Relaxed structures from a DFT study of interstitial H in amorphous In-Sn-Zn oxide (In:Sn:Zn = 4:1:1)

They can include metastable forms and reference structures, such as a clean host or a free molecule. Learned potentials proposed many of the starting structures, and made any amorphous part.

A periodic cell (HIn40O90Sn10Zn10, charge +1), relaxed in r2SCAN:
151
Lattice="12.4676 0 0 0 12.4676 0 0 0 12.4676" pbc="T T T"
In 6.707 12.453 0.155
O 4.517 0.051 0.706
Sn 4.162 2.097 0.74
O 1.129 7.331 0.83
O 2.044 1.846 0.91
In 10.552 3.494 0.974
O 0.045 12.018 1.028
O 3.707 4.16 1.101
O 6.771 10.595 1.119
O 9.667 9.158 1.186
O 2.788 10.524 1.152
Sn 10.804 10.8 1.199
O 6.813 4.431 1.363
In 1.06 9.497 1.519
O 12.183 4.822 1.56
O 9.015 6.658 1.58
In 6.208 8.576 1.616
In 1.665 3.891 1.797
O 7.631 0.682 1.92
O 11.159 1.83 2.022
Zn 9.489 1.033 2.361
In 4.924 5.256 2.386
Zn 2 6.8 2.442
O 3.88 7.031 2.442
In 0.694 0.881 2.464
O 4.723 2.155 2.64
In 4.034 11.42 2.635
Sn 8.034 5.331 2.736
O 11.965 10.116 2.808
O 9.73 11.57 2.849
O 9.739 4.24 2.862
O 11.484 7.335 2.942
Sn 9.626 8.13 2.931
O 6.453 6.61 2.968
O 5.032 9.562 2.982
In 7.552 11.114 2.988
O 7.748 8.966 3.241
In 6.565 1.754 3.445
O 1.398 2.635 3.403
O 1.687 8.546 3.357
O 2.614 0.243 3.565
O 1.429 5.358 3.619
In 11.665 5.373 3.57
O 5.761 12.124 3.794
In 3.68 8.435 4.123
O 8.573 1.465 4.212
O 7.339 3.889 4.167
O 4.178 4.364 4.174
In 3.385 2.142 4.284
O 8.925 6.629 4.253
In 12.432 8.428 4.511
In 11.157 11.239 4.494
O 0.074 0.407 4.574
O 10.224 9.136 4.712
In 7.002 7.642 4.815
O 3.391 10.48 4.844
In 9.391 3.322 4.882
O 11.505 3.741 4.885
Zn 0.414 2.332 5.247
Sn 2.607 5.106 5.325
O 7.56 11.002 5.303
O 5.363 2.031 5.385
O 3.087 7.014 5.518
In 5.396 10.681 5.46
In 1.84 11.731 5.451
O 11.816 6.587 5.576
O 5.328 8.589 5.682
O 0.292 10.179 5.657
O 2.234 3.104 5.826
In 5.847 4.1 5.765
In 8.174 0.441 5.98
O 6.372 6.083 6.056
In 9.96 7.208 6.223
O 10.038 11.858 6.233
O 9.65 4.949 6.408
O 8.097 8.042 6.631
In 8.927 10.01 6.557
O 2.884 0.617 6.748
O 9.301 2.119 6.741
In 11.821 4.687 6.83
O 4.111 4.808 6.848
O 1.375 5.235 7.031
H 9.09 4.639 7.14
In 4.621 6.94 7.056
In 4.934 0.974 7.206
O 12.059 2.606 7.275
O 5.2 11.354 7.407
O 10.499 8.962 7.489
In 10.931 0.867 7.572
O 7.203 3.979 7.598
O 0.174 12.213 7.569
O 7.043 0.876 7.686
Zn 7.498 6.153 7.726
In 12.368 10.105 7.809
In 2.761 3.557 7.984
O 2.166 10.654 8.135
O 3.14 7.662 8.352
Sn 8.193 2.376 8.496
O 4.609 2.565 8.535
In 1.925 0.251 8.627
O 8.174 10.315 8.553
O 9.209 6.502 8.663
O 5.866 6.367 8.768
In 1.37 6.479 8.805
O 0.34 8.352 8.793
Zn 9.094 8.453 8.891
O 11.847 5.077 8.964
Zn 5.763 4.253 9.058
Sn 3.354 9.449 9.088
O 9.558 0.77 9.234
O 1.565 2.292 9.166
In 6.245 11.079 9.225
Zn 12.114 3.057 9.25
O 9.742 3.4 9.379
O 2.736 4.991 9.489
O 5.262 9.217 9.622
O 11.458 10.778 9.748
O 6.989 2.687 10.065
Sn 10.065 5.28 10.111
O 4.567 12.224 10.143
In 9.305 11.18 10.227
Zn 5.148 1.679 10.303
In 11.76 8.679 10.587
In 5.651 7.171 10.664
O 9.502 9.014 10.686
O 1.735 0.028 10.812
O 11.926 1.686 10.826
O 0.94 6.951 10.815
O 7.391 11.883 10.776
Zn 9.967 1.902 10.893
O 2.649 9.602 10.936
O 5.646 4.805 11.007
In 1.512 2.216 11.317
O 3.626 2.565 11.293
O 8.404 5.435 11.283
In 12.217 11.999 11.343
In 3.515 4.818 11.402
O 10.839 6.874 11.405
O 11.213 4.343 11.589
O 3.947 6.844 11.753
Zn 2.388 7.877 11.797
In 3.31 11.433 11.766
Sn 7.222 3.782 11.886
O 1.48 4.342 12.106
O 10.145 11.909 12.08
Sn 0.041 5.834 12.213
In 8.911 7.595 12.182
O 6.815 7.841 12.248
O 8.935 2.698 12.336
O 12.195 9.791 12.326
O 6.033 2.079 12.361

A periodic cell (HIn40O90Sn10Zn10, charge +1), relaxed in HSE06:
151
Lattice="12.4676 0 0 0 12.4676 0 0 0 12.4676" pbc="T T T"
In 6.71 12.45 0.163
O 4.524 0.044 0.705
Sn 4.172 2.089 0.738
O 1.12 7.322 0.831
O 2.055 1.836 0.898
In 10.548 3.505 0.981
O 0.007 12.051 1.022
O 3.707 4.143 1.105
O 6.825 10.605 1.129
O 9.684 9.157 1.202
O 2.736 10.578 1.162
Sn 10.812 10.798 1.205
O 6.814 4.443 1.355
In 1.06 9.483 1.528
O 12.196 4.821 1.557
O 8.986 6.682 1.586
In 6.264 8.605 1.601
In 1.666 3.871 1.777
O 7.626 0.684 1.931
O 11.151 1.854 2.03
Zn 9.491 1.036 2.38
In 4.916 5.252 2.386
In 0.693 0.878 2.455
Zn 1.964 6.789 2.464
O 3.841 6.982 2.468
O 4.73 2.144 2.634
In 4.032 11.409 2.632
Sn 8.023 5.34 2.731
O 11.979 10.132 2.807
O 9.732 4.266 2.858
Sn 9.623 8.131 2.933
O 4.985 9.53 2.888
O 9.743 11.574 2.857
O 6.445 6.607 2.967
O 11.471 7.328 2.96
In 7.575 11.121 2.997
O 7.748 8.973 3.248
O 1.403 2.626 3.382
O 1.679 8.544 3.367
In 6.552 1.728 3.454
O 2.63 0.25 3.564
O 1.42 5.334 3.638
In 11.675 5.37 3.567
O 5.767 12.088 3.79
In 3.691 8.42 4.098
O 8.55 1.489 4.223
O 7.346 3.912 4.174
O 4.178 4.357 4.173
O 8.914 6.64 4.245
In 3.384 2.156 4.264
In 12.426 8.438 4.511
In 11.168 11.237 4.5
O 0.09 0.394 4.561
O 10.236 9.137 4.698
In 7.002 7.632 4.812
O 3.415 10.473 4.818
In 9.376 3.347 4.886
O 11.49 3.753 4.885
Zn 0.413 2.34 5.229
Sn 2.613 5.102 5.324
O 7.57 11.016 5.314
O 5.349 2.039 5.372
In 1.863 11.721 5.412
O 3.116 6.999 5.502
In 5.405 10.679 5.47
O 11.817 6.606 5.58
O 5.334 8.595 5.648
O 0.303 10.186 5.665
O 2.24 3.103 5.816
In 5.846 4.109 5.757
In 8.19 0.452 5.981
O 6.359 6.093 6.062
In 9.964 7.232 6.19
O 10.039 11.866 6.226
O 9.666 4.976 6.412
O 8.112 8.049 6.613
In 8.918 10.024 6.576
O 9.306 2.137 6.737
O 2.877 0.573 6.75
In 11.826 4.694 6.824
O 4.11 4.802 6.842
O 1.374 5.238 7.026
In 4.613 6.936 7.052
In 4.931 0.981 7.188
H 9.145 4.675 7.168
O 12.05 2.61 7.272
O 5.244 11.384 7.398
O 10.499 8.976 7.473
O 7.045 0.927 7.644
In 10.918 0.879 7.577
O 7.189 3.987 7.594
O 0.134 12.204 7.62
Zn 7.492 6.152 7.732
In 12.366 10.101 7.826
In 2.767 3.558 7.979
O 2.162 10.644 8.183
O 3.12 7.662 8.332
Sn 8.187 2.393 8.482
O 4.598 2.548 8.527
In 1.902 0.241 8.615
O 8.17 10.316 8.566
O 9.195 6.498 8.691
O 5.854 6.381 8.77
In 1.365 6.473 8.809
O 0.332 8.359 8.827
Zn 9.118 8.452 8.888
O 11.836 5.075 8.958
Zn 5.766 4.245 9.056
Sn 3.323 9.42 9.121
O 9.546 0.786 9.226
O 1.584 2.282 9.159
Zn 12.143 3.066 9.238
In 6.226 11.056 9.244
O 9.719 3.421 9.371
O 2.728 4.978 9.485
O 5.236 9.209 9.604
O 11.444 10.771 9.775
O 6.994 2.688 10.06
Sn 10.064 5.282 10.118
In 9.295 11.173 10.242
O 4.577 12.205 10.173
Zn 5.147 1.667 10.3
In 11.756 8.688 10.614
In 5.654 7.158 10.669
O 9.508 9.002 10.693
O 1.721 0.019 10.808
O 11.937 1.696 10.818
O 0.95 6.925 10.818
O 7.381 11.854 10.788
Zn 9.972 1.942 10.867
O 5.652 4.793 11.005
O 2.679 9.582 10.975
In 1.526 2.197 11.308
O 3.631 2.558 11.3
O 8.415 5.429 11.297
In 12.199 12.012 11.345
In 3.517 4.799 11.393
O 10.851 6.87 11.409
O 11.207 4.354 11.599
O 3.952 6.814 11.734
Zn 2.394 7.845 11.814
In 3.293 11.44 11.773
Sn 7.224 3.779 11.886
O 1.482 4.328 12.102
O 10.142 11.882 12.085
Sn 0.048 5.822 12.208
In 8.92 7.586 12.179
O 6.825 7.853 12.23
O 8.941 2.722 12.33
O 12.202 9.792 12.347
O 6.038 2.075 12.361

A periodic cell (HIn40O90Sn10Zn10, charge -1), relaxed in r2SCAN:
151
Lattice="12.4676 0 0 0 12.4676 0 0 0 12.4676" pbc="T T T"
In 6.716 0.019 0.162
O 4.51 0.085 0.732
Sn 4.153 2.118 0.728
O 1.179 7.35 0.779
O 2.037 1.88 0.904
In 10.552 3.521 0.977
O 0.081 12.041 1.014
O 3.687 4.197 1.078
O 6.798 10.608 1.08
O 9.699 9.194 1.153
O 2.808 10.53 1.154
Sn 10.83 10.839 1.189
O 6.812 4.456 1.341
O 9.044 6.683 1.549
In 1.082 9.488 1.491
O 12.203 4.857 1.55
In 6.235 8.594 1.582
In 1.659 3.923 1.79
O 7.71 0.741 1.874
O 11.194 1.855 2.01
Zn 9.523 1.097 2.442
In 4.931 5.26 2.37
Zn 1.983 6.807 2.424
In 0.708 0.904 2.459
O 3.861 7.012 2.455
O 4.726 2.277 2.614
Sn 8.046 5.362 2.699
In 4.079 11.423 2.652
O 9.74 4.263 2.849
O 11.997 10.148 2.778
O 9.747 11.603 2.84
O 6.456 6.632 2.948
O 11.501 7.356 2.896
Sn 9.648 8.161 2.894
O 5.028 9.54 2.934
In 7.547 11.128 2.971
O 7.768 8.985 3.203
O 1.7 8.558 3.342
In 6.576 1.783 3.372
O 1.401 2.664 3.398
O 2.644 0.267 3.569
O 1.401 5.387 3.628
In 11.637 5.393 3.577
O 5.827 12.201 3.601
O 7.315 3.955 4.12
In 3.698 8.426 4.111
O 8.548 1.556 4.244
O 4.118 4.43 4.159
O 8.944 6.661 4.198
In 3.387 2.2 4.256
In 12.438 8.444 4.487
In 11.169 11.258 4.476
O 0.086 0.431 4.556
O 10.249 9.178 4.659
In 7.037 7.654 4.797
O 11.464 3.766 4.9
O 3.417 10.473 4.853
In 9.297 3.476 5.032
Zn 0.382 2.381 5.247
O 5.325 2.14 5.329
Sn 2.562 5.155 5.342
O 7.503 10.972 5.306
In 1.854 11.747 5.426
O 11.848 6.641 5.532
O 3.1 7.044 5.553
O 0.31 10.203 5.624
In 5.795 4.144 5.698
O 5.344 8.555 5.666
In 5.334 10.627 5.721
O 2.219 3.12 5.825
H 5.486 12.394 5.835
In 8.07 0.44 5.947
O 6.443 6.066 6.04
In 9.956 7.182 6.198
O 9.987 11.898 6.162
O 9.585 5.064 6.473
In 8.95 10.026 6.512
O 8.122 8.091 6.577
O 2.866 0.586 6.793
O 9.218 2.089 6.762
O 4.087 4.833 6.846
In 11.693 4.728 6.868
O 1.314 5.242 7.039
In 4.718 6.922 7.085
In 4.915 1.005 7.165
O 12.007 2.619 7.26
In 10.879 0.876 7.524
O 10.504 8.984 7.451
O 0.111 12.22 7.527
O 7.063 3.833 7.565
Zn 7.722 5.779 7.621
O 6.992 0.763 7.755
In 12.403 10.082 7.786
O 4.887 10.811 7.821
In 2.725 3.562 7.966
O 2.067 10.632 8.192
O 3.264 7.764 8.349
Sn 8.156 2.338 8.506
O 4.549 2.529 8.533
O 8.201 10.325 8.541
In 1.838 0.235 8.613
O 5.997 6.301 8.732
O 0.258 8.263 8.708
O 9.184 6.52 8.751
In 1.478 6.555 8.755
Zn 9.046 8.449 8.842
Zn 5.714 4.261 9.034
O 11.828 5.033 9.001
Sn 3.594 9.608 8.97
O 9.569 0.746 9.227
O 1.539 2.298 9.151
Zn 12.088 3.04 9.238
O 9.688 3.365 9.42
O 2.794 5.026 9.449
In 6.321 11.006 9.38
O 11.516 10.762 9.731
O 5.385 9.146 9.883
O 6.966 2.659 10.076
Sn 10.061 5.258 10.108
In 9.375 11.172 10.202
Zn 5.15 1.68 10.3
O 4.702 12.22 10.288
In 11.78 8.664 10.547
In 5.702 7.144 10.634
O 9.535 9.015 10.648
O 1.777 0.053 10.81
O 11.934 1.675 10.818
O 0.983 6.97 10.776
O 2.746 9.652 10.823
O 7.502 11.9 10.825
Zn 9.967 1.872 10.903
O 5.645 4.786 10.997
In 1.509 2.23 11.303
O 3.623 2.581 11.28
O 8.422 5.416 11.312
In 12.271 11.981 11.331
In 3.517 4.842 11.392
O 10.87 6.882 11.406
O 11.22 4.353 11.601
O 3.977 6.846 11.743
Zn 2.454 7.939 11.686
In 3.349 11.423 11.775
Sn 7.23 3.78 11.878
O 10.206 11.925 12.05
O 1.481 4.351 12.067
Sn 0.066 5.856 12.182
In 8.939 7.611 12.151
O 8.943 2.7 12.336
O 6.855 7.783 12.266
O 12.231 9.805 12.293
O 6.034 2.103 12.384

A periodic cell (HIn40O90Sn10Zn10, charge -1), relaxed in HSE06:
151
Lattice="12.4676 0 0 0 12.4676 0 0 0 12.4676" pbc="T T T"
In 6.725 0.02 0.173
O 4.521 0.081 0.723
Sn 4.164 2.11 0.722
O 1.171 7.347 0.778
O 2.05 1.872 0.891
In 10.55 3.534 0.981
O 0.043 12.075 1.011
O 3.686 4.18 1.078
O 6.848 10.622 1.094
O 9.717 9.196 1.172
O 2.761 10.588 1.164
Sn 10.839 10.838 1.197
O 6.815 4.468 1.337
O 12.222 4.86 1.544
In 1.086 9.48 1.5
O 9.016 6.712 1.557
In 6.289 8.621 1.571
In 1.661 3.904 1.766
O 7.715 0.751 1.876
O 11.192 1.883 2.018
In 4.925 5.262 2.363
Zn 1.951 6.799 2.439
In 0.708 0.905 2.451
Zn 9.529 1.102 2.456
O 3.827 6.971 2.479
O 4.736 2.267 2.602
In 4.088 11.419 2.648
Sn 8.039 5.373 2.694
O 9.742 4.298 2.834
O 4.98 9.512 2.844
O 12.012 10.166 2.778
O 6.451 6.632 2.945
O 11.489 7.352 2.914
Sn 9.647 8.166 2.899
O 9.76 11.608 2.85
In 7.569 11.138 2.982
O 7.769 8.998 3.214
O 1.692 8.556 3.35
In 6.568 1.76 3.37
O 1.411 2.657 3.375
O 2.666 0.275 3.569
O 1.395 5.366 3.642
In 11.648 5.393 3.574
O 5.842 12.185 3.585
O 7.336 3.984 4.131
In 3.707 8.415 4.087
In 3.389 2.218 4.231
O 4.122 4.425 4.153
O 8.932 6.677 4.189
O 8.528 1.578 4.251
O 0.105 0.418 4.543
In 12.432 8.455 4.489
In 11.182 11.256 4.486
O 10.262 9.184 4.646
In 7.035 7.647 4.793
O 3.439 10.464 4.832
O 11.456 3.777 4.897
In 9.291 3.5 5.037
Zn 0.383 2.389 5.234
O 5.322 2.158 5.308
Sn 2.568 5.152 5.337
O 7.492 10.989 5.341
In 1.88 11.739 5.388
O 11.849 6.66 5.533
O 3.121 7.03 5.535
O 5.345 8.553 5.635
O 0.324 10.211 5.634
In 5.799 4.158 5.686
O 2.227 3.122 5.814
In 5.323 10.61 5.767
H 5.437 12.38 5.828
In 8.086 0.453 5.943
O 6.43 6.078 6.048
In 9.957 7.199 6.163
O 9.987 11.903 6.156
O 9.605 5.089 6.459
In 8.938 10.04 6.536
O 8.137 8.101 6.554
O 2.864 0.543 6.797
O 9.223 2.104 6.759
O 4.085 4.829 6.833
In 11.691 4.732 6.865
O 1.312 5.247 7.034
In 4.909 1.04 7.127
In 4.706 6.918 7.078
O 11.997 2.619 7.256
O 10.504 8.998 7.438
In 10.866 0.883 7.532
O 7.065 3.849 7.56
Zn 7.71 5.801 7.633
O 0.073 12.212 7.582
O 6.984 0.812 7.704
In 12.405 10.081 7.806
O 4.897 10.734 7.851
In 2.729 3.57 7.96
O 2.059 10.623 8.241
O 3.248 7.768 8.329
Sn 8.147 2.351 8.491
O 4.541 2.523 8.518
In 1.824 0.224 8.604
O 8.197 10.319 8.563
O 5.972 6.307 8.739
O 0.247 8.27 8.742
O 9.171 6.513 8.778
In 1.473 6.559 8.755
Zn 9.091 8.445 8.848
Zn 5.723 4.26 9.035
O 11.81 5.024 8.994
Sn 3.582 9.588 8.995
O 1.561 2.289 9.142
O 9.552 0.755 9.22
Zn 12.12 3.045 9.224
O 9.66 3.379 9.416
O 2.783 5.02 9.444
In 6.305 10.949 9.424
O 11.503 10.754 9.759
O 5.363 9.116 9.916
O 6.966 2.657 10.068
Sn 10.058 5.254 10.113
In 9.367 11.168 10.217
Zn 5.151 1.662 10.288
O 4.701 12.196 10.3
In 5.701 7.128 10.65
In 11.781 8.673 10.577
O 9.544 9.006 10.662
O 1.761 0.045 10.807
O 11.944 1.683 10.809
O 0.991 6.947 10.777
O 7.488 11.868 10.84
Zn 9.972 1.91 10.876
O 2.767 9.639 10.851
O 5.652 4.774 11.001
In 1.523 2.212 11.294
O 3.63 2.571 11.282
O 8.431 5.407 11.324
In 12.253 11.992 11.335
In 3.518 4.821 11.38
O 10.883 6.879 11.412
O 11.214 4.363 11.61
O 3.978 6.811 11.734
Zn 2.461 7.914 11.695
In 3.332 11.428 11.778
Sn 7.233 3.776 11.878
O 1.482 4.336 12.059
O 10.203 11.9 12.057
Sn 0.074 5.846 12.175
In 8.95 7.601 12.15
O 8.949 2.721 12.331
O 6.87 7.794 12.257
O 12.241 9.81 12.313
O 6.042 2.1 12.383

A periodic cell (HIn40O90Sn10Zn10, charge +1), relaxed in r2SCAN:
151
Lattice="12.4676 0 0 0 12.4676 0 0 0 12.4676" pbc="T T T"
In 6.721 0.012 0.209
O 4.524 0.028 0.692
Sn 4.139 2.075 0.742
O 1.091 7.349 0.825
O 2.025 1.827 0.88
In 10.521 3.509 1.014
O 12.457 12.049 0.995
O 3.695 4.143 1.093
O 6.866 10.62 1.134
O 9.675 9.203 1.161
O 2.701 10.616 1.165
Sn 10.763 10.872 1.207
O 6.774 4.445 1.358
In 1.023 9.51 1.472
O 12.174 4.828 1.582
O 8.968 6.722 1.552
In 6.265 8.611 1.591
In 1.654 3.89 1.778
O 7.645 0.718 1.979
O 11.171 1.858 2.045
In 0.701 0.869 2.434
In 4.9 5.249 2.397
Zn 9.498 1.125 2.508
Zn 1.929 6.796 2.461
O 3.804 6.975 2.462
O 4.705 2.141 2.64
Sn 8.005 5.374 2.696
In 3.999 11.412 2.662
O 11.946 10.129 2.762
O 9.721 4.295 2.895
O 6.42 6.657 2.93
O 11.457 7.334 2.904
Sn 9.619 8.167 2.906
O 4.973 9.533 2.883
O 9.747 11.629 2.893
In 7.574 11.154 3.027
O 7.746 9.006 3.248
O 1.687 8.573 3.316
O 1.382 2.643 3.368
In 6.553 1.773 3.479
O 2.596 0.266 3.575
O 1.374 5.359 3.649
In 11.629 5.377 3.604
O 5.745 12.104 3.791
O 7.264 3.97 4.136
In 3.673 8.428 4.111
O 4.103 4.357 4.177
O 8.9 6.666 4.203
O 8.575 1.613 4.268
In 3.357 2.159 4.293
O 0.065 0.418 4.529
In 12.433 8.437 4.454
In 11.18 11.247 4.514
O 10.236 9.174 4.683
In 7 7.651 4.81
O 3.4 10.501 4.821
In 9.247 3.568 5.045
O 11.46 3.767 5
Zn 0.338 2.35 5.107
O 7.627 11.098 5.309
O 5.342 2.057 5.352
Sn 2.543 5.122 5.353
O 11.852 6.655 5.534
O 3.101 7.015 5.541
In 5.418 10.699 5.456
In 1.851 11.773 5.484
O 0.323 10.164 5.609
In 5.771 4.122 5.735
O 5.325 8.605 5.652
O 2.13 3.091 5.823
In 8.345 0.51 6.009
O 6.393 6.073 6.04
In 9.946 7.24 6.143
O 10.133 11.855 6.355
O 9.591 5.142 6.501
O 8.107 8.103 6.593
In 8.938 10.033 6.573
O 2.996 0.63 6.745
O 9.319 2.252 6.779
O 4.048 4.793 6.852
In 11.691 4.829 6.873
H 10.749 2.512 7.123
O 1.288 5.209 7.051
In 4.684 6.919 7.067
In 5.036 1.002 7.179
O 11.719 2.459 7.418
O 5.258 11.379 7.383
O 0.447 12.165 7.42
O 10.537 8.957 7.48
O 7.069 3.896 7.564
Zn 7.699 5.848 7.625
O 7.113 0.894 7.656
In 0 10.043 7.738
In 11.101 0.396 8.043
In 2.721 3.48 7.965
O 2.255 10.564 8.146
O 3.163 7.546 8.393
Sn 8.196 2.424 8.492
O 4.58 2.537 8.541
O 8.154 10.298 8.579
In 2.164 0.174 8.659
O 5.96 6.308 8.723
In 1.381 6.409 8.834
O 9.124 6.541 8.835
O 0.41 8.382 8.853
Zn 9.067 8.459 8.867
Zn 5.708 4.245 9.036
O 11.815 5.077 9.007
O 1.471 2.22 9.1
Sn 3.339 9.323 9.156
In 6.19 11.044 9.215
O 9.464 0.785 9.306
Zn 11.999 3.08 9.334
O 9.706 3.399 9.471
O 2.69 4.886 9.501
O 11.372 11.137 9.489
O 5.266 9.168 9.611
O 4.424 12.232 10.035
O 6.982 2.672 10.074
Sn 10.009 5.283 10.161
Zn 5.147 1.667 10.296
In 9.212 11.186 10.26
In 5.711 7.095 10.623
In 11.784 8.594 10.599
O 9.621 9.065 10.655
O 1.71 0.007 10.804
O 11.879 1.675 10.825
O 0.931 6.913 10.828
O 7.28 11.864 10.791
Zn 9.905 1.874 10.97
O 5.629 4.78 10.998
O 2.661 9.559 11
In 1.498 2.202 11.268
O 3.609 2.534 11.283
In 12.19 11.995 11.317
In 3.511 4.79 11.401
O 8.378 5.419 11.369
O 10.825 6.864 11.455
O 11.188 4.331 11.614
O 3.966 6.819 11.694
Zn 2.404 7.821 11.843
In 3.283 11.435 11.772
Sn 7.199 3.769 11.895
O 1.461 4.327 12.102
O 10.1 11.933 12.057
Sn 0.019 5.808 12.234
In 8.915 7.65 12.155
O 6.832 7.907 12.182
O 12.19 9.867 12.206
O 6.012 2.07 12.364
O 8.899 2.689 12.401

A periodic cell (HIn40O90Sn10Zn10, charge +1), relaxed in HSE06:
151
Lattice="12.4676 0 0 0 12.4676 0 0 0 12.4676" pbc="T T T"
In 6.714 0.002 0.217
O 4.523 0.028 0.697
Sn 4.15 2.07 0.744
O 1.088 7.344 0.821
O 2.035 1.822 0.871
In 10.521 3.517 1.023
O 12.431 12.078 0.992
O 3.694 4.129 1.098
O 6.885 10.626 1.15
O 9.697 9.202 1.171
O 2.663 10.66 1.17
Sn 10.775 10.869 1.211
O 6.778 4.452 1.358
In 1.031 9.5 1.477
O 12.192 4.827 1.578
O 8.939 6.743 1.555
In 6.292 8.629 1.583
In 1.656 3.869 1.758
O 7.634 0.709 1.99
O 11.163 1.877 2.057
In 0.702 0.865 2.429
In 4.896 5.243 2.4
Zn 9.494 1.123 2.522
Zn 1.909 6.787 2.474
O 3.781 6.938 2.482
O 4.713 2.135 2.638
Sn 7.998 5.382 2.694
In 3.992 11.402 2.662
O 4.921 9.506 2.807
O 11.964 10.142 2.753
O 9.722 4.324 2.89
O 6.412 6.652 2.929
O 11.441 7.326 2.914
Sn 9.611 8.168 2.902
O 9.758 11.626 2.892
In 7.585 11.155 3.036
O 7.74 9.01 3.247
O 1.391 2.634 3.349
O 1.68 8.567 3.321
In 6.54 1.744 3.49
O 2.609 0.272 3.581
In 11.639 5.377 3.601
O 1.369 5.343 3.665
O 5.741 12.071 3.794
O 7.277 3.994 4.15
In 3.678 8.418 4.094
O 4.107 4.351 4.18
O 8.884 6.682 4.192
O 8.552 1.629 4.273
In 3.36 2.17 4.279
In 12.422 8.445 4.441
O 0.074 0.404 4.515
In 11.184 11.242 4.516
O 10.243 9.175 4.656
In 6.991 7.645 4.804
O 3.408 10.495 4.81
In 9.242 3.591 5.049
O 11.459 3.781 5.009
Zn 0.341 2.36 5.084
O 5.332 2.063 5.35
O 7.63 11.117 5.316
Sn 2.549 5.116 5.351
O 11.848 6.676 5.531
O 3.127 6.998 5.528
In 5.414 10.7 5.472
In 1.857 11.765 5.461
O 5.326 8.615 5.622
O 0.325 10.159 5.609
In 5.776 4.129 5.733
O 2.14 3.091 5.816
In 8.353 0.529 6.008
O 6.374 6.086 6.048
In 9.94 7.265 6.103
O 10.123 11.86 6.344
O 9.605 5.175 6.482
O 8.113 8.116 6.566
In 8.914 10.05 6.589
O 2.991 0.589 6.756
O 9.308 2.284 6.769
O 4.046 4.786 6.846
In 11.686 4.86 6.865
O 1.285 5.216 7.045
H 10.738 2.509 7.136
In 4.669 6.911 7.069
In 5.03 1.003 7.174
O 11.699 2.425 7.432
O 5.297 11.398 7.389
O 0.424 12.136 7.422
O 10.528 8.977 7.452
O 7.112 0.938 7.623
O 7.069 3.914 7.568
Zn 7.689 5.87 7.636
In 12.464 10.028 7.74
In 11.084 0.378 8.04
In 2.73 3.483 7.964
O 2.249 10.555 8.196
O 3.142 7.567 8.374
Sn 8.192 2.438 8.483
O 4.574 2.524 8.537
In 2.116 0.166 8.641
O 8.159 10.3 8.593
O 5.937 6.317 8.733
In 1.383 6.408 8.834
O 9.114 6.539 8.862
O 0.373 8.376 8.871
Zn 9.115 8.46 8.867
Zn 5.72 4.24 9.043
O 11.803 5.071 8.997
O 1.49 2.218 9.096
Sn 3.34 9.316 9.18
In 6.189 11.029 9.24
O 9.457 0.797 9.295
Zn 12.016 3.078 9.315
O 9.69 3.413 9.469
O 2.69 4.884 9.495
O 11.361 11.159 9.497
O 5.261 9.161 9.597
O 6.99 2.676 10.072
O 4.464 12.208 10.086
Sn 10.008 5.281 10.167
Zn 5.149 1.657 10.299
In 9.217 11.184 10.269
In 5.717 7.082 10.635
In 11.794 8.585 10.635
O 9.642 9.058 10.663
O 1.706 -0.001 10.794
O 11.896 1.685 10.826
O 0.933 6.897 10.828
O 7.291 11.835 10.812
Zn 9.912 1.911 10.944
O 5.637 4.77 11.007
O 2.702 9.545 11.027
In 1.512 2.186 11.261
O 3.614 2.531 11.293
In 12.181 12.006 11.322
In 3.516 4.773 11.393
O 8.387 5.41 11.377
O 10.834 6.856 11.464
O 11.183 4.341 11.625
O 3.968 6.792 11.672
Zn 2.412 7.799 11.849
In 3.276 11.441 11.777
Sn 7.205 3.765 11.9
O 1.466 4.318 12.096
O 10.111 11.902 12.061
Sn 0.027 5.796 12.231
In 8.924 7.647 12.155
O 6.843 7.911 12.176
O 12.209 9.873 12.215
O 6.019 2.065 12.368
O 8.908 2.707 12.4
